DFT results

Q: What does PBE0 give for Sc on Hf's site next to a vacancy of O in HfO2 (space group Pca21)?
A: The metastable (−1/−2) level relative to the valence band maximum is 5.99 eV and the metastable (−2/−3) level relative to the valence band maximum is 5.92 eV.